Calculated properties

Compound & Space group & System & Method & Remark & Result & expt. \\
\hline
Cu5 Pd3 & Cmmm & uniaxially strained by +1.6% along [001] & r2SCAN meta-GGA & - & lowest optical phonon frequency at Γ (imaginary shown as negative) 67.06 cm^-1 & - \\
Al2 Ga1 Ge1 La2 & P$\bar{6}$m2 & +1% biaxial (0001) strain at constant perpendicular cell length & r2SCAN+SOC & - & electronic density of states near the Fermi level (within about 0.2 eV) 0.407 states/eV per atom & - \\
C2 Mo1 Sc1 & P6$_{3}$/mmc & - & r2SCAN+SOC & - & electronic density of states near the Fermi level (within about 0.2 eV) 0.624 states/eV per atom & - \\
Lu1 Ni1 Zn4 & P$\bar{6}$m2 & - & DFT (PBEsol) & - & lowest optical phonon frequency at Γ (imaginary shown as negative) 60.70 cm^-1; phonon contribution to the basal-plane electrical resistivity at 300 K 28.31 μΩ-cm; c-axis electron-phonon resistivity at 300 K 17.81 μΩ-cm; electron-phonon coupling parameter 0.506; 300 K electron mean free path 6.025 nm & - \\
wurtzite AlSb & P6$_{3}$mc & -0.75% (0001) biaxial strain & DD-PBE0 & - & theoretical energy gap 1.47 eV & unstrained AlSb (phase not stated): band gap 1.6 eV (indirect, conduction minimum at X) \\
Al2 Mo1 Rh1 Ru2 & P4mm & - & revTPSS & - & cell volume per atom 13.6 Å³/atom & - \\
Co1 P1 S1 & Pmn2$_{1}$ & uniaxially strained by -1% along [100] & r2SCAN meta-GGA & - & cell volume per atom 13.4 Å³/atom & - \\
Ag8 Sc1 Ti1 & P4/m & - & r2SCAN meta-GGA & without LO-TO splitting & maximum zone-center phonon frequency (no LO-TO splitting) 216 cm^-1 & - \\
Br6 Ga1 Pb1 Tl1 & P3 & - & r2SCAN meta-GGA & - & lowest optical phonon frequency at Γ (imaginary shown as negative) 17.81 cm^-1 & - \\
LuGa3Al2P6 & P3m1 & - & r2SCAN meta-GGA & - & direction-averaged hole mass m$_{h}$ (harmonic mean) 0.374 mₑ & - \\
Ge2 Ni1 Ru1 Sr1 & I$\bar{4}$m2 & - & DFT (PBEsol) & - & lowest optical phonon frequency at Γ (imaginary shown as negative) 133.1 cm^-1 & - \\
Ba1 F1 Sc1 Se2 & P4/mmm & keeping the BaScS$_{2}$F lattice & r2SCAN0+SOC & - & theoretical energy gap 2.44 eV & - \\
Ag1 Si3 Sr1 & I4mm & - & r2SCAN+D3(BJ) & - & electronic density of states near the Fermi level (within about 0.2 eV) 0.215 states/eV per atom & - \\
W2Re & Cmmm & - & HSEsol & - & theoretical energy gap 0.00 eV & - \\
1T-HfS$_{2}$ & - & under an applied pressure of 2 GPa & PET-OMat-S+D3(BJ) (machine-learned potential) & - & cell volume per atom 20.6 Å³/atom & - \\
PdCuAl2 & P4/mmm & - & DFT (PBEsol) & - & Debye temperature from elastic constants 394.6 K & - \\